First-principles data

Task: estimate the r²SCAN with semicore states result for a Ga atom (bonded to 5 O at 1.85 to 2.03 Å) in low-density non-crystalline InGaZnO4 (mass density 4.75 g/cm³) (quenched structure 5, no defects) (remark: such values missed their lab check; a learned potential made the glass).
Answer: ⁷¹Ga QCC (C_Q) -13.4 MHz